First-principles data

crystal, case, theory, remark, result
amorphous SiO2 with 4.1 OH per nm², "N atom (in C4H12N2Sn; bonded to 2 C and Sn; accepting an H bond from O) of the adsorbed product of the step O-H* + O-Sn(NMe2)3* → (O)2Sn(NMe2)2* + HNMe2 (earlier: Sn(NMe2)4 binds at O-H and loses NMe2 as HNMe2), coverage 0.69 per nm²", r2SCAN ΔSCF on r2SCAN+rVV10 geometries, "its lab check passed, but had no case like this; one small patch, and a learned potential made the glass; the surface is metastable, as it has a lower form; the product may have lower forms", N 1s core-electron binding energy (CEBE) from the adsorbate-free substrate's vacuum level on a scale anchored to one measured line 404.90 eV
bare α-Al2O3(0001), "N atom (bonded to 2 C and Si, and to Al of the surface) of intact adsorbed SiH3(NiPr2), coverage 0.73 per nm²", r2SCAN ΔSCF on r2SCAN+rVV10 geometries, "its lab check passed, but had no case like this; at best metastable, as a reacted form is lower", N 1s core-electron binding energy (CEBE) from the adsorbate-free substrate's vacuum level on a scale anchored to one measured line 404.59 eV
"hydroxylated monoclinic HfO2(-111), with 2.3 terminal OH and 2.3 bridging OH per nm²", "N atom (in C6H18N3Zr; bonded to 2 C and Zr) of the adsorbed product of the step O-H* + Zr(NMe2)4 → O-Zr(NMe2)3* + HNMe2, coverage 0.76 per nm²", r2SCAN ΔSCF on r2SCAN+rVV10 geometries, "its lab check passed, but had no case like this; the product may have lower forms", N 1s core-electron binding energy (CEBE) from the adsorbate-free substrate's vacuum level on a scale anchored to one measured line 402.71 eV
clean (0001) surface of ruthenium, "N atom (in C2H5N; bonded to 2 C, and to 2 Ru of the surface) of the adsorbed product of the step NMe2* → MeN=CH2* + H* (earlier: NMe2 is adsorbed alone), θ = 0.99 nm⁻²", r2SCAN ΔSCF on r2SCAN+rVV10 geometries, "its lab check passed, but had no case like this; the product may have lower forms", "N 1s BE (vs. EF, one-point calibration to experiment) 398.07 eV"
bare C54-TiSi2(001), "N atom (in N2; bonded to N) of reacted N2O (split into N2 (on Ti) and O (on Si and Ti)), coverage 0.64 per nm²", PBEsol ΔSCF on r2SCAN+rVV10 geometries, "its lab check passed, but had no case like this; the thin slab distorts; the surface is metastable, as it has a lower form; other products may be lower", "N 1s BE (vs. EF, one-point calibration to experiment) 398.85 eV"
bare β-Si3N4(0001), "surface N atom (bonded to 2 Si, and to C of the adsorbate; 0.3 Å below the adsorbate-free surface's top heavy atom) beside intact adsorbed acetic acid, coverage 0.67 per nm²", HSE06 ΔSCF on r2SCAN+rVV10 geometries, "its lab check passed, but had no case like this; the surface is metastable, as it has a lower form; at best metastable, as a reacted form is lower", N 1s core-electron binding energy (CEBE) from the adsorbate-free substrate's vacuum level on a scale anchored to one measured line 403.87 eV; N 1s core-level shift with respect to the substrate line 1.21 eV
TiN(001)/a-Al2O3/TiN(001) stack with 5.2 extra O atoms per nm², N atom (bonded to 4 Ti at 1.96 to 2.05 Å; 4.7 Å from the defect's centre; in the electrode's outer plane) at Al on Ti's site (2.0 Å into the amorphous Al2O3 from the electrode's outer plane) in a stack, LAK ΔSCF on r2SCAN geometries, "atoms' shifts narrowly missed their lab check; one small model of the interface; the stack has a lower, rebuilt form; includes a wider rearrangement of the stack; atoms move off their sites", "N 1s BE (vs. EF, calibrated to one measured line) 395.96 eV; ΔBE of N 1s (reference: mean line inside the electrode, defect absent) -1.28 eV"
bare (10-10) face of AlN, "N atom (bonded to 2 C, and to Al of the surface) of intact adsorbed pyridine, θ = 1.08 nm⁻²", r2SCAN ΔSCF on r2SCAN+rVV10 geometries, "its lab check passed, but had no case like this; less sure, as electrons probably drifted into a level that the hole pulls down", N 1s core-electron binding energy (CEBE) from the adsorbate-free substrate's vacuum level on a scale anchored to one measured line 405.43 eV; N 1s core-level shift with respect to the substrate line 4.32 eV; ΔBE_final(N 1s) vs. substrate peak 0.52 eV
clean (111) surface of rhodium, "N atom (bonded to 2 H and N, and to Rh of the surface; one of 2 alike) of intact adsorbed N2H4, θ = 1.01 nm⁻²", r2SCAN ΔSCF on r2SCAN+rVV10 geometries, -, "N 1s BE (vs. EF, one-point calibration to experiment) 401.16 eV"
m-HfO2(010) with TiN(001) top and bottom electrodes, added N atom (bonded to 1 Ti at 1.90 Å and 2 Hf at 1.95 to 2.14 Å; 2.1 Å into the monoclinic HfO2(010) from the electrode's outer plane) at N on O's site (2.1 Å into the monoclinic HfO2(010) from the electrode's outer plane) in a stack, PBEsol ΔSCF on r2SCAN geometries, "atoms' shifts narrowly missed their lab check; one small model of the interface; the stack has a lower, rebuilt form; includes a wider rearrangement of the stack; atoms move off their sites", "N 1s BE (vs. EF, calibrated to one measured line) 396.01 eV; ΔBE of N 1s (reference: mean line inside the electrode, defect absent) -1.25 eV; N 1s initial-state shift with respect to the average binding energy in the electrode interior of the defect-free stack -1.58 eV; screening contribution to the N 1s binding-energy shift, referenced to the average inside the electrode of the defect-free stack 0.33 eV"
unpassivated silicon (100) in the p(2×2) tilted-dimer structure, "N atom (bonded to 2 C and Al, and to Si of the surface; one of 2 alike) of intact adsorbed Al(NMe2)3, θ = 0.85 nm⁻²", HSE06 ΔSCF on r2SCAN+rVV10 geometries, "its lab check passed, but had no case like this", N 1s core-electron binding energy (CEBE) from the adsorbate-free substrate's vacuum level on a scale anchored to one measured line 404.68 eV
Mo(110)-(2×1) with 0.5 ML of O in threefold hollow sites, "N atom (in C2H6N; bonded to 2 C, and to 2 Mo of the surface) of reacted Ta(NMe2)5 (split into C8H24N4Ta (on Mo and O) and C2H6N (on Mo)), θ = 0.89 nm⁻²", PBEsol ΔSCF on r2SCAN+rVV10 geometries, "its lab check passed, but had no case like this; other products may be lower", "N 1s BE (vs. EF, one-point calibration to experiment) 398.58 eV"
"Si0.5Ge0.5(100)-(2×1), with one H on each dimer atom", "N atom (in C5H9N2, which has no bond to the surface; bonded to 3 C; one of 2 alike) of reacted 1,3-dimethylimidazol-2-ylidene (turned into C5H9N2 (with H from the slab, with no bond to the surface)), coverage 0.82 per nm²", PBEsol ΔSCF on r2SCAN+rVV10 geometries, "one random arrangement of the alloy; other products may be lower; a charge-transfer final state, so the main line may lie higher", N 1s core-electron binding energy (CEBE) from the adsorbate-free substrate's vacuum level on a scale anchored to one measured line 405.01 eV
bare anatase TiO2(101), "N atom (in C2H6N; bonded to 2 C, and to Ti of the surface) of the adsorbed product of the step Hf(NMe2)4 → Hf(NMe2)3* + NMe2*, coverage 0.86 per nm²", HSE06 ΔSCF on r2SCAN+rVV10 geometries, "its lab check passed, but had no case like this; the product may have lower forms", N 1s core-electron binding energy (CEBE) from the adsorbate-free substrate's vacuum level on a scale anchored to one measured line 402.92 eV
clean (110) surface of tungsten, "N atom (in C8H23N4Ti; bonded to 2 C and Ti) of reacted Ti(NMe2)4 (split into C8H23N4Ti (on W) and H (on W)), θ = 0.88 nm⁻²", RPBE ΔSCF on r2SCAN+rVV10 geometries, "its lab check passed, but had no case like this; other products may be lower; the hole is probably overscreened in this small cell; a charge-transfer final state, so the main line may lie higher", "N 1s BE (vs. EF, one-point calibration to experiment) 398.21 eV"
bare (100) face of TiN, "surface N atom (bonded to 5 Ti, and to Hf of the adsorbate; 0.1 Å above the adsorbate-free surface's top heavy atom) beside intact adsorbed Hf(NMe2)4, θ = 0.86 nm⁻²", r2SCAN ΔSCF on r2SCAN+rVV10 geometries, "its lab check passed, but had no case like this", "N 1s BE (vs. EF, one-point calibration to experiment) 397.21 eV; N 1s core-level shift with respect to the substrate line 0.00 eV; initial-state contribution to the N 1s core-level shift relative to the substrate peak 0.03 eV; ΔBE_final(N 1s) vs. substrate peak -0.03 eV"